Calculated properties

Calculations on the gas-phase reaction SiH3N(CH3)2 → SiH2N(CH3)2 + H with r²SCAN-D4//PBE0-D3(BJ) (remark: not checked against measurements) yield a ΔrH(298 K) of 351.1 kJ/mol.

With r2SCAN, we obtain for an O atom (bonded to 2 In and 1 Ga; 3.30 Å from the defect) at interstitial H (charge +1; as a hydroxyl; nearest metals Zn at 2.5 Å, In at 2.8 Å, In at 2.8 Å, Ga at 3.0 Å and In at 3.1 Å) in melt-quenched amorphous InGaZnO4 (quench rate 270 K/ps) (remark: such values missed their lab check; a learned potential made the glass) a ¹⁷O QCC (C_Q) of 4.96 MHz and a quadrupolar asymmetry parameter ηQ of 0.43.

Calculations on an O atom (of a hydroxyl; neighbours Ga at 2.04 Å (which has 5 O), In at 2.09 Å (6 O); H at 0.982 Å; 0.98 Å from the defect) at interstitial H (charge +1; as a hydroxyl; nearest metals In at 2.7 Å, Ga at 2.7 Å, In at 2.7 Å, Ga at 2.8 Å and In at 2.9 Å) in amorphous indium-gallium oxide (1:1 In:Ga) with r²SCAN ΔSCF (remark: a learned potential made the glass; includes a lasting rearrangement of the glass; without the cell's charged background, about 0.2 eV higher per unit of positive charge) yield an EB(O 1s) − ⟨EB(O 1s, defect-free film)⟩ of 0.53 eV.

With RPBE//r²SCAN+rVV10, we obtain for the reaction Sc(py)* + pyridine(g) → Sc(py)2* (py = pyridine) at a top Sc atom (originally bonded to 5 F) on fivefold site of ScF3(100) (surface unit cell of 1.62 nm²) (remark: not checked against measurements; a state may be metastable) a reaction energy of the ligand's uptake of 0.98 eV.

With r2SCAN, we obtain for w-GaN:In with In at 33.3% of cation sites ((0001) thin film under -1% biaxial strain, one quasirandom Ga32In16N48 supercell) (remark: not checked against measurements) an a-axis length of 3.271 Å and a unit-cell edge c of 5.393 Å.

Calculations on the reaction AlMe3 → AlMe2* + Me* (dissociative adsorption) on bare Si(100), with buckled dimers (p(2×2)) (1.18 nm² surface cell) with rev-vdW-DF2//r²SCAN+rVV10 (remark: not checked against measurements) yield an energy change on forming the product from the separated reactants of -2.53 eV and a reaction energy (from the separated reactants to the product, at the best site found) of -2.64 eV.

With rev-vdW-DF2, we obtain for decomposition of adsorbed HCOOH to adsorbed HCO and adsorbed OH on Mo(110) with 10.7 preadsorbed F atoms per nm² (1.12 nm² surface supercell) (remark: this method missed its lab check on clean surfaces' barriers; the layer has a lower arrangement that the search missed; the barrier may be too high, as the path starts above the reactants' lowest state; the layer rearranges into a higher form than its reference, and a lower one may exist) a TS energy shift, covered minus clean surface, gas-referenced of 0.55 eV.

Calculations on an ordered monolayer of the aminosilane C14H16F17NSi (O-H* + R-SiMe2(NMe2) → O-SiMe2R* + HNMe2, R = 1H,1H,2H,2H-perfluorodecyl) on hydroxyl-covered (0001) plane of α-phase Al2O3 with 15.3 × 10¹⁴ bridging OH groups per cm² (Γ = 3.41 molecules nm⁻², 2/cell) with rev-vdW-DF2 (remark: this kind of calculation missed its lab check) yield a height of the monolayer's topmost atom above that of the uncoated surface, excluding hydrogen atoms of 15.8 Å.

Calculations on a nonpolar o-phase (Pbcn) ZrO2 (001) film with 6 layers of metal ions and vacuum on both sides (orientation given in the axes of a 5.0 × 5.6 × 5.2 Å cell, both faces clean) with one-shot HSE06 on r²SCAN+rVV10 orbitals and geometries (remark: not checked against measurements) yield a parent-crystal ΔE vs. bulk monoclinic (P21/c) of 108.6 meV per cation.

Calculations on polar Pca2₁ ZrO2 containing Sr on 3.12% of cation sites together with compensating O-site vacancies on 1.56% of O sites (ε_biax = -3%, (111) film, one Zr31SrO63 SQS, monodomain, axes: 1 long, 3 along P (P = 0 in fluorite)) with LDA (remark: not checked against measurements) yield a piezoelectric strain coefficient d33,f of a clamped thin film, normal to the film plane of -6.56 pm/V.

Calculations on the initial uptake of bis(cyclopentadienyl)ruthenium with no inhibitor on clean (0001) face of ruthenium versus the (0001) face of β-Si3N4 carrying 6.0 OH and 6.0 NH groups per square nanometer (p_precursor = 10 Pa) with transition-state theory on rev-vdW-DF2//r²SCAN+rVV10 (no better than guessing on published processes) (remark: this method missed its lab check on sticking probabilities; first steps on ideal surfaces, not a film's selectivity; the slab has a lower form; this approach missed its lab check on selectivity; uptake on Ru(0001) may be too high) yield a decimal log of the ratio of uptake rates on Ru(0001) and on OH-terminated Si3N4 at 150 °C of 22.5, a decimal log of the ratio of uptake rates on Ru(0001) and on OH-terminated Si3N4 at 250 °C of 18.0 and a decimal log of the ratio of uptake rates on Ru(0001) and on OH-terminated Si3N4 at 350 °C of 14.9.

Calculations on AlH(CH3)2Cl* → AlH(CH3)Cl* + CH3* on Al/Sc-terminated Al3Sc(111) with rev-vdW-DF2 (remark: this method puts whole depositions too far uphill) yield an energy of reaction with all species adsorbed separately of 0.04 eV.

With ωB97M-V//r²SCAN+rVV10, we obtain for the reaction Zn (adatom) + Ga (top layer) → Zn (top layer) + Ga (adatom) (an adatom's exchange into the top layer) on adsorbate-free GaN(11-20) (surface cell area 1.14 nm²) (remark: not checked against measurements) an energy of reaction of 0.21 eV and a reaction energy to the product at the most stable site found of 0.24 eV.

Calculations on an O atom (bonded to 1 In and 3 Zn; 3.17 Å from the defect) at interstitial H (charge -1; as H on metal; nearest metals Zn at 1.7 Å, In at 1.9 Å, Zn at 2.7 Å, Ga at 2.9 Å and Zn at 3.4 Å) in amorphous In-Ga-Zn oxide (In:Ga:Zn = 1:1:2) with r2SCAN (remark: not checked against measurements; a learned potential made the glass; usually not the lowest form at this charge; includes a lasting rearrangement of the glass; without the cell's charged background, about 0.2 eV higher per unit of positive charge; with the core hole its sign may differ) yield an O 1s binding energy shift without final-state effects, relative to the O average in the defect-free film of 0.01 eV and an O 1s BE shift (initial state only, same atom, defective minus pristine) of 0.03 eV.

With HSE06, we obtain for a V_Ge center in zinc-blende SiGe (an ordered alloy, charge -2, spin 1, about D2d symmetry, nucleus: Ge with 4 Si at 2.41 to 2.51 Å, 2.51 Å from the atom with the most spin, mean of 4 alike) (remark: a lower, rearranged state exists; the state is in doubt; the isotropic part lacks core polarization) an isotropic hyperfine coupling A_iso of the ⁷³Ge nucleus of -17.6 MHz and a uniaxial part (A∥ − A_iso)/2 of the Ge-73 hyperfine tensor of -1.52 MHz.

Calculations on the reaction SiHCH3* → CH3* + SiH* on Si/Ti-terminated C54-TiSi2(131) (axes a < b < c) with rev-vdW-DF2 (remark: not checked against measurements) yield an energy of reaction with all species adsorbed separately of 0.22 eV.